HSE06 gives NaY₆Zr₂N₉ [P6̄m2] a calculated minimum direct band gap of 1.87 eV.